DFT results

low-density a-InGaZnO4 (ρ = 5.53 g/cm³), O atom (bonded to 2 In and 1 Ga; 3.53 Å from the defect) at an O vacancy holding one H (charge +1; as H on metal; the missing O was bonded to 3 In and 1 Zn; nearest metals In at 1.8 Å, In at 2.5 Å, In at 2.8 Å, In at 2.9 Å and Zn at 3.0 Å); r2SCAN (remark: such values missed their lab check; a learned potential made the glass); quadrupole coupling C_Q of ¹⁷O 4.88 MHz; field-gradient asymmetry η 0.22